Sc6Sn2P in P-62m by r2SCAN meta-GGA -> absorption of a small sphere in water (400 to 700 nm) 18 μm²/μm³, absorption of a small sphere in water (700 to 1350 nm) 6.0 μm²/μm³
dimagnesium carbide in Fm-3m by r2SCAN meta-GGA -> gap slope with pressure 2.2 meV/GPa, theoretical gap slope with log volume -0.21 eV, theoretical least direct gap slope with log volume -6.79 eV, hydrostatic bulk modulus 98.4 GPa [experimental value: bulk modulus = 87 GPa (cubic)]